DFT results

Task: estimate the ωB97M-V//ωB97X-D3(BJ) result for the gas-phase reaction WCl5 + SiH3NHSiH3 → W(N(SiH3)2)Cl4 + HCl (second reactant: a molecular model of an imide bridge; surface modeled: silicon nitride) (remark: not checked against measurements; strong spin-orbit coupling is left out).
Answer: Δ_rG(100 °C, 1 bar) -10.7 kJ/mol, Δ_rG(200 °C, 1 bar) -7.7 kJ/mol, Δ_rG(300 °C, 1 bar) -5.0 kJ/mol and Δ_rG(400 °C, 1 bar) -2.4 kJ/mol

Q: What does ωB97M-V//ωB97X-D3(BJ) give for the gas-phase reaction SiCl3(CH2CH2CH3) + SiH(OSiH3)3 → SiHCl2(CH2CH2CH3) + SiCl(OSiH3)3 (second reactant: a molecular model of a hydride; surface modeled: silica) (remark: not checked against measurements)?
A: The Δ_rG(100 °C, 1 bar) is -10.4 kJ/mol, the Δ_rG(200 °C, 1 bar) is -11.1 kJ/mol, the Δ_rG(300 °C, 1 bar) is -11.6 kJ/mol and the Δ_rG(400 °C, 1 bar) is -12.1 kJ/mol.